Simulation summary

At the r2SCAN meta-GGA level, the (0 0 1) surface plane of nickel platinum silicide NiPt3Si4 (#11) (Si-terminated, with Pt, Pt, Si, Si and Ni beneath) shows a mean in-plane tensile surface stress of 2.6 N/m.
At the r2SCAN with HSE06 band edges level, Al on Ge's site in Be2GeSiP4 (I-4) (in the growth that favours it most) shows a defect formation energy E^f for a mid-gap Fermi level of 0.32 eV.
At the r2SCAN+rVV10 with HSE06 band edges level, F incorporated on the Se sublattice (F_{Se}) in Ag2CdGeSe2Te2 (#5) (in the growth that favours it most) shows a formation energy (charge +1, Fermi level at VBM) of 0.81 eV and a formation energy (charge -1, Fermi level at VBM) of 1.92 eV.
According to HSE06 hybrid DFT, a randomly mixed alloy of Hf(S1−xOx)2 (x = 0.2565) (#164) has a computed E_g^SOC of 2.43 eV.
At the r2SCAN meta-GGA level, the (10-11) surface plane of vanadium germanide V5Ge3 (#193) (terminated by half a layer of V, with Ge, V, VGe, V, Ge, 2 V and Ge beneath) shows a mean in-plane tensile surface stress of 0.6 N/m.
According to r2SCAN meta-GGA, hexagonal rhenium diboride(0001) surface (#194) (Re-terminated, with B beneath) has a workfunction of 4.42 eV.
At the r2SCAN meta-GGA level, the (10-10) surface of TaCr2 (P63/mmc) (ending in Ta2Cr over 2 Cr) shows a surface energy σ of 3.50 J m-2.
According to r2SCAN meta-GGA, the (1 0 1) surface plane of lanthanum palladium phosphide La2Pd4P3 (#119) (Pd-terminated, with P, Pd, P, Pd and P beneath) has a workfunction of 4.71 eV.
According to r2SCAN+rVV10 with HSE06 band edges, a Te-site vacancy (V_{Te}) in potassium lanthanum telluride KLaTe2 (#166) (remark: further charges may be stable) has a luminescence band width at 300 K for capture of a hole by the defect with charge +1 of 0.41 eV.
At the r2SCAN meta-GGA level, C15 Ni2Sc(1 0 0) surface (terminated by half a layer of Sc, with 2 Ni beneath) shows a mean in-plane tensile surface stress of 1.7 N/m.
At the r2SCAN+rVV10 with HSE06 band edges level, Al incorporated on the Mg sublattice (Al_{Mg}) in ordered Mg0.125Cd0.875Te (#216) (in the growth that favours it most) shows a defect formation energy E^f for a mid-gap Fermi level of -0.09 eV.
At the HSE06 hybrid DFT level, Li vacancy in LiH (Fm-3m) shows a trap level E_t − E_v (+/-) of 1.62 eV and a trap depth E_c − E_t (+/-) of 2.35 eV.
According to r2SCAN meta-GGA, rock-salt ytterbium monosulfide(1 1 1) surface (#225) (terminated by half a layer of S, with Yb beneath) has a mean in-plane tensile surface stress of -0.6 N/m.
At the r2SCAN with HSE06 band edges level, C on Sb's site in Sr3SbBO3 (P63/mmc) shows a trap level E_t − E_v (2+/+) of 0.19 eV, a trap depth E_c − E_t (2+/+) of 2.73 eV, a trap level E_t − E_v (+/0) of 0.96 eV, a trap depth E_c − E_t (+/0) of 1.96 eV, a trap level E_t − E_v (0/-) of 1.65 eV and a trap depth E_c − E_t (0/-) of 1.28 eV.
At the r2SCAN+rVV10 level, stibnite antimony sulfide shows a closest Sb–S contact distance of 2.46 Å.
According to PBE0, the C–vacancy complex (C_{O}–V_{O}) in alpha-quartz silica (#154) (remark: C_O–v_O(-2) has rearranged away from the named sites) has a pair binding energy for (C_{O}-V_{O})²⁻ from C_{O}²⁻ + V_{O}⁰ (positive if bound) of 1.14 eV.